Q: What does GGA-PBEsol give for Os-Si divacancy in OsSi (space group Pm-3m) (remark: the same calculation in r2SCAN missed its lab check on diffusion in compounds; a lower path may exist)?
A: The migration barrier Em is 2.52 eV and the Q (formation plus migration), stoichiometric crystal at 300 °C is 5.04 eV.

Q: What does PBEsol on r²SCAN geometries give for Cu migration by the vacancy mechanism in HfC (space group Fm-3m) (on C's site, paired with a vacancy of C) (remark: not checked against measurements; activation energies built on it missed their lab check)?
A: The 3D migration barrier is 3.34 eV and the maximum saddle-point energy of the dopant-moving jumps, with the lowest dopant–vacancy pair as zero is 1.74 eV.

Task: estimate the r²SCAN result for germanium hopping between interstitial positions in 3C-CSi (path: the lowest for long-range travel, charge +4) (remark: not checked against measurements).
Answer: migration barrier Em 4.01 eV, ΔVm (> 0 if the migration barrier rises under compression) 3.6 Å^3, rate of change of the diffusion barrier with equibiaxial tensile strain in the (001) plane, lowest value over orientations -215 meV/%, rate of change of the diffusion barrier with equibiaxial tensile strain in the (001) plane, highest value over orientations 5 meV/%, lowest (signed) strain coefficient of the migration energy among orientations, under uniaxial tension along [110] -144 meV/% and max. dE_m/dε over orientations (uniaxial stress ∥ [110], tensile ε > 0) 9 meV/%

Task: estimate the r²SCAN result for diffusion of the Cu vacancy along the (101)[010] symmetric tilt grain boundary in θ-CuAl2 (remark: not checked against measurements; a lower structure of the clean boundary exists).
Answer: migration barrier along [010] 1.08 eV, migration barrier along [-101] 1.08 eV, lowest-direction migration energy relative to bulk 0.25 eV and migration barrier in the easiest direction minus the bulk's, plus the segregation energy 0.17 eV

Q: What does GGA-PBEsol give for Hf–Si vacancy pair in Hf2Si (space group I4/mcm, No. 140) (remark: the same calculation in r2SCAN missed its lab check on diffusion in compounds; a lower path may exist)?
A: The in-plane migration energy Em (⊥ c) is 1.49 eV and the Q⊥c (formation plus migration), stoichiometric crystal at 300 °C is 7.54 eV.

Task: estimate the RPBE result for diffusion of the Al self-interstitial in bulk Al3Sc (remark: the same calculation in r2SCAN missed its lab check).
Answer: migration activation energy 0.05 eV

Q: What does optB86b-vdW on r²SCAN geometries give for copper hopping between interstitial positions in NNb2 (space group P-31m, No. 162) (remark: not checked against measurements)?
A: The migration barrier within the (001) plane is 1.38 eV, the Em (3D), upper bound is 2.82 eV and the highest saddle-point energy along the Cu diffusion path relative to bulk Cu is 5.33 eV.

Q: What does HSE06 on r²SCAN geometries give for tungsten hopping between interstitial positions in CTa (space group Fm-3m, No. 225) (remark: not checked against measurements; a hybrid on so coarse a k-mesh is unreliable in a metal)?
A: The 3D migration barrier is 0.52 eV.

Task: estimate the GGA-PBEsol result for interstitial aluminum (Al_i) in Al3Ni5 (space group Cmmm, No. 65) (a < b setting) (remark: the same calculation in r2SCAN missed its lab check on diffusion in compounds; its lowest form is Al on Ni's site plus Ni interstitial; a lower path may exist).
Answer: activation energy for migration along [100] 0.91 eV, activation energy for diffusion along a (formation + migration), stoichiometric crystal at 300 °C 4.86 eV, Em (∥ a) from the lowest metastable minimum on the path 0.49 eV, activated-state energy for defect transport in the a direction, measured from the unreconstructed structure 0.48 eV, b-axis migration barrier 1.52 eV and b-axis diffusion activation energy, E_f + Em, stoichiometric crystal at 300 °C 5.46 eV

Task: estimate the r²SCAN result for boron hopping between interstitial positions in HfO4Zr (space group Pc, No. 7) (an ordered alloy, path: the lowest for long-range travel along one line, charge -1) (remark: not checked against measurements).
Answer: migration barrier Em 1.50 eV

Task: estimate the optB86b-vdW on r²SCAN geometries result for Zn migration by the vacancy mechanism in NiAl (space group Pm-3m) (on Ni's site, paired with a vacancy of Ni) (remark: not checked against measurements; an upper bound; activation energies built on it missed their lab check).
Answer: 3D migration barrier 2.56 eV and maximum saddle-point energy of the dopant-moving jumps, with the lowest dopant–vacancy pair as zero 1.28 eV

Task: estimate the r²SCAN result for the Au adatom on Al/Au-terminated fluorite AuAl2(110) (unreconstructed) (remark: this method missed its lab check on pure metals' adatoms; may depend on the cell's size; this ideal face wouldn't be stable in equilibrium).
Answer: migration barrier along [-110] 0.65 eV and hopping barrier across [-110] 1.20 eV

Task: estimate the GGA-PBEsol result for interstitial hafnium (Hf_i) in AlHf (space group Cmcm, No. 63) (remark: the same calculation in r2SCAN missed its lab check on diffusion in compounds; its lowest form is Hf on Al's site plus Al interstitial).
Answer: activation energy for migration along [100] 1.53 eV, activation energy for diffusion along a (formation + migration), stoichiometric crystal at 300 °C 5.31 eV, activated-state energy for defect transport in the a direction, measured from the unreconstructed structure 1.37 eV, c-axis migration barrier 1.20 eV, activation enthalpy for diffusion parallel to c, ΔHf + ΔHm, at stoichiometry and 300 °C 4.98 eV and migration energy along c, referenced to the lowest-energy metastable state on the migration path 1.04 eV

Task: estimate the HSE06 result for O migration by the interstitial mechanism in zinc-blende AlAs (space group F-43m) (path: the lowest for long-range travel, charge -2) (remark: not checked against measurements).
Answer: migration barrier Em 2.44 eV

Q: What does GGA-PBEsol give for the Al adatom on Al/Mo-terminated A15 Mo3Al(100) (ideal cut, lowest-energy termination) (remark: the same calculation in r2SCAN missed its lab check on pure metals' adatoms; this ideal face wouldn't be stable in equilibrium)?
A: The Em (slower of two perpendicular surface axes) is 1.37 eV and the migration energy along the faster of two perpendicular surface directions is 1.18 eV.

Q: What does RPBE give for the Ca adatom on Ca/Si-terminated R-3m CaSi2(10-11) (ideal cut, lowest-energy termination) (remark: the same calculation in r2SCAN missed its lab check on pure metals' adatoms; a lower path may exist; uses lower magnetic states in which it wasn't relaxed; this ideal face wouldn't be stable in equilibrium)?
A: The hopping barrier across [010] is 2.13 eV and the activation energy Q for diffusion transverse to [010], formation plus migration, at exact stoichiometry and 300 °C is 2.60 eV.

Task: estimate the r²SCAN result for Ru migration by the interstitial mechanism in alpha-Al2O3 (space group R-3c) (path: the lowest for long-range travel along one line, charge +2) (remark: not checked against measurements).
Answer: migration barrier Em 4.32 eV, ΔVm (> 0 if the migration barrier rises under compression) 6.1 Å^3, slope of migration energy vs. tensile biaxial strain in the (001) plane -122 meV/%, lowest (signed) strain coefficient of the migration energy among orientations, under uniaxial tension along [100] -117 meV/% and max. dE_m/dε over orientations (uniaxial stress ∥ [100], tensile ε > 0) -3 meV/%

Task: estimate the r²SCAN result for boron hopping between interstitial positions in Au (path: the lowest for long-range travel).
Answer: migration barrier Em 0.61 eV

Task: estimate the HSE06 on r²SCAN geometries result for aluminum vacancy migration in AlNTi2 (space group P63/mmc, No. 194) (diffusion of a constituent element) (remark: not checked against measurements; a hybrid on so coarse a k-mesh is unreliable in a metal; activation energies built on it missed their lab check).
Answer: migration barrier within the (001) plane 0.73 eV

Task: estimate the GGA-PBEsol result for the Si vacancy on Si-terminated C40 NbSi2(10-10) (top atoms shifted to the lowest form found in the cut's own cell) (remark: the same calculation in r2SCAN missed its lab check on pure metals' adatoms).
Answer: migration barrier along [010] 1.04 eV, Arrhenius activation energy for diffusion (formation + migration) in direction [010], stoichiometric material at 300 °C 1.24 eV, hopping barrier across [010] 2.42 eV and activation energy Q for diffusion transverse to [010], formation plus migration, at exact stoichiometry and 300 °C 2.61 eV

Q: What does r²SCAN give for migration of the Ta_Cu–V_Cu pair in Cu (path: the lowest for long-range travel)?
A: The migration barrier Em is 0.75 eV.

Task: estimate the DD-r²SCAN result for migration of the S_N–V_N pair in AlN (path: the lowest for long-range travel within one plane, charge +2) (remark: the pair may not be bound; not checked against measurements).
Answer: migration barrier Em 4.91 eV

Q: What does GGA-PBEsol give for oxygen hopping between interstitial positions in Nb (path: the lowest for long-range travel) (remark: an unconfirmed saddle)?
A: The migration barrier Em is 1.08 eV.

Q: What does r²SCAN give for magnesium hopping between interstitial positions in c-BN (path: the lowest for long-range travel, charge +2) (remark: not checked against measurements)?
A: The migration barrier Em is 1.35 eV, the ΔVm (> 0 if the migration barrier rises under compression) is 3.6 Å^3, the slope of migration energy vs. tensile biaxial strain in the (001) plane is -138 meV/%, the lowest (signed) strain coefficient of the migration energy among orientations, under uniaxial tension along [110] is -211 meV/% and the max. dE_m/dε over orientations (uniaxial stress ∥ [110], tensile ε > 0) is 72 meV/%.

Q: What does optB86b-vdW on r²SCAN geometries give for Ni migration by the vacancy mechanism in Ta (space group Im-3m) (on Ta's site, paired with a vacancy of Ta) (remark: not checked against measurements)?
A: The 3D migration barrier is 1.32 eV, the maximum saddle-point energy of the dopant-moving jumps, with the lowest dopant–vacancy pair as zero is 1.32 eV and the solute–vacancy binding enthalpy at 0 K (positive when the pair is bound) is 0.39 eV.

Q: What does r²SCAN give for diffusion of the Al self-interstitial along the coincidence interface of CoAl(110) with Si-terminated 3C-SiC(111) (periodic interface cell with 8:11 surface cells, 12.4° between the lattices, SiC strain 3.1% × -3.3%) (remark: this method missed its lab check; an idealized interface; metastable, as the host can rebuild around the defect; the host has moments that may be an artifact; not relaxed in its magnetic state; may depend on the cell's width; the interface was relaxed in a higher electronic state)?
A: The migration barrier along [001] is 1.94 eV.

Q: What does GGA-PBEsol give for the Ti vacancy on Si/Ti-terminated Mn5Si3-type Ti5Si3(10-10) (ideal cut, lowest-energy termination) (remark: the same calculation in r2SCAN missed its lab check on pure metals' adatoms; a lower path may exist)?
A: The hopping barrier across [001] is 2.55 eV and the activation energy Q for diffusion transverse to [001], formation plus migration, at exact stoichiometry and 300 °C is 4.32 eV.

Task: estimate the GGA-PBEsol result for diffusion of the interstitial O along the coincidence interface of Al3Sc(111) with O-terminated α-quartz SiO2(0001) (periodic interface cell with 3:4 surface cells, 30° between the lattices, SiO2 strain 1.7% × 1.7%) (remark: the same calculation in r2SCAN missed its lab check; an idealized interface; a lower structure may exist).
Answer: migration barrier along [10-1] 1.42 eV, migration barrier along [-12-1] 1.42 eV, lowest-direction migration energy relative to bulk 0.99 eV and migration barrier in the easiest direction minus the bulk's, plus the segregation energy -0.93 eV

Q: What does PBEsol on r²SCAN geometries give for vacancy-assisted silver migration in AlRu (space group Pm-3m, No. 221) (substituting for Al, as a complex with a vacant Al site) (remark: not checked against measurements; a structure wasn't relaxed in its final electronic state; a lower, disordered structure isn't counted; an upper bound; activation energies built on it missed their lab check)?
A: The 3D migration barrier is 3.58 eV and the maximum saddle-point energy of the dopant-moving jumps, with the lowest dopant–vacancy pair as zero is 0.90 eV.

Task: estimate the RPBE result for a titanium-site vacancy (V_Ti) in Al3Ti (space group I4/mmm, No. 139) (Al3Ti-type structure) (remark: the same calculation in r2SCAN missed its lab check on diffusion in compounds).
Answer: in-plane migration energy Em (⊥ c) 2.60 eV and Q⊥c (formation plus migration), stoichiometric crystal at 300 °C 3.90 eV

Q: What does GGA-PBEsol give for diffusion of the Co vacancy along the coincidence interface of B20 CoSi(001) with Ta-terminated WC-type TaN(0001) (periodic interface cell with 8:21 surface cells, 0° between the lattices, TaN strain -0.5% × -1.5%) (remark: the same calculation in r2SCAN missed its lab check; an idealized interface; not relaxed in its magnetic state; the interface was relaxed in a higher electronic state)?
A: The migration barrier along [100] is 3.02 eV and the migration barrier along [010] is 3.06 eV.

Q: What does RPBE give for the yttrium vacancy defect at the (110)-oriented surface of CrB-type YSi terminated by silicon atoms (without reconstruction, thermodynamically most stable termination) (remark: the same calculation in r2SCAN missed its lab check on pure metals' adatoms; its lowest form is 2 × Si vacancy plus Y vacancy plus 2 × Si adatom; a lower path may exist; a lower form of the defect may exist; uses lower magnetic states in which it wasn't relaxed; this ideal face wouldn't be stable in equilibrium)?
A: The migration barrier along [001] is 1.64 eV, the Arrhenius activation energy for diffusion (formation + migration) in direction [001], stoichiometric material at 300 °C is 3.30 eV, the ETS − E(lowest metastable state) on the migration path along [001] is 1.16 eV, the hopping barrier across [001] is 3.42 eV, the activation energy Q for diffusion transverse to [001], formation plus migration, at exact stoichiometry and 300 °C is 5.08 eV and the saddle-point energy for hopping across [001], referenced to the unreconstructed defect is 2.95 eV.